Computed values

1. Rb2CuTaS4 (Fddd): r2SCAN with independent particles and HSE06's gap ε∞ (IPA) 4.40, Abbe number 12.3, polarization anisotropy of the absorption onset 0.22 eV, photovoltaic efficiency limit for an absorber thickness of 500 nm 1.9 %, α(589 nm) 0.00 per μm
2. Mo2Sb3O9(BO3) (P1, No. 1): r2SCAN with independent particles and HSE06's gap ε∞ (IPA) 4.60, Abbe number 14.5, polarization anisotropy of the absorption onset 0.27 eV, photovoltaic efficiency limit for an absorber thickness of 500 nm 2.4 %, α(589 nm) 0.00 per μm